DFT results

Q: What does PBE0-D3(BJ)//ωB97X-D3(BJ) give for the gas-phase ion-pair formation e⁻ + SnCl2(NEt2) → SnCl(NEt2)⁺ + Cl⁻ + e⁻ (remark: not checked against measurements)?
A: The thermochemical threshold energy at 0 K is 6.31 eV.

Q: What does RPBE give for Al vacancy in Al3V in I4/mmm (D022 structure) (remark: the same calculation in r2SCAN missed its lab check on diffusion in compounds)?
A: The migration barrier (in the basal plane) is 0.68 eV, the activation energy of diffusion, formation plus migration (in the basal plane, stoichiometric crystal at 300 °C) is 2.32 eV, the migration barrier counted from the lowest metastable state on its path (in the basal plane) is 0.44 eV, the migration barrier (along c) is 1.08 eV and the activation energy of diffusion, formation plus migration (along c, stoichiometric crystal at 300 °C) is 2.71 eV.